Computed values

1. In2GaAl2As5 (space group Cm), neutral Ga-on-In antisite (site 2 of 2), 30-atom cell: HSE06@PBE computed widest band gap in the vicinity of the Fermi level 0.927 eV, computed electronic gap between occupied and empty levels 0.927 eV
2. wurtzite BAs (space group No. 186), neutral As vacancy defect (VAs), 36-atom cell: DFT-PBEsol (remark: doubtful: the moment doesn't fit the electron count, so bands are partly filled on this k-mesh) computed widest band gap in the vicinity of the Fermi level 0.636 eV, computed electronic gap between occupied and empty levels 0.000 eV; vs experimental value: undoped BAs (zincblende, F-43m): band gap = 1.82 eV
3. Bi₃SbTe₆, neutral Te vacancy defect (VTe) (site 1 of 6) in a sheet, 20-atom cell: DFT-PBE computed widest band gap in the vicinity of the Fermi level 0.400 eV, computed electronic gap between occupied and empty levels 0.400 eV
4. AlGa₃P₄ (space group No. 111), Si-for-Ga substitution (SiGa) (site 1 of 2), under +2.4% of biaxial strain in the (001) plane, 8.33% Si: DFT (LDA) computed widest band gap in the vicinity of the Fermi level 0.851 eV, computed electronic gap between occupied and empty levels 0.000 eV